Computed values

[DFT-r2SCAN] TiCo6Ga in P4/mmm (remark: metallic, and in good metals electrons carry most of the heat): bulk over shear modulus = 2.56, longitudinal sound speed = 5.76 km/s, transverse sound speed = 2.92 km/s, mean sound speed = 3.27 km/s, Debye temperature = 431 K, minimum lattice thermal conductivity = 1.3 W/(m K)
[DFT-r2SCAN] CuInTiSe2S in Cmcm: bulk over shear modulus = 1.47, longitudinal sound speed = 3.75 km/s, transverse sound speed = 2.24 km/s, mean sound speed = 2.48 km/s, Debye temperature = 270 K, minimum lattice thermal conductivity = 0.61 W/(m K)
[r2SCAN+rVV10] vacancy-ordered double perovskite cesium platinum iodide: bulk over shear modulus = 1.83, longitudinal sound speed = 2.12 km/s, transverse sound speed = 1.19 km/s, mean sound speed = 1.33 km/s, Debye temperature = 115 K, minimum lattice thermal conductivity = 0.21 W/(m K)
[DFT-r2SCAN] Hf3Ir2In3 in P-62m (remark: metallic, and in good metals electrons carry most of the heat): bulk over shear modulus = 2.23, longitudinal sound speed = 4.16 km/s, transverse sound speed = 2.20 km/s, mean sound speed = 2.46 km/s, Debye temperature = 271 K, minimum lattice thermal conductivity = 0.65 W/(m K)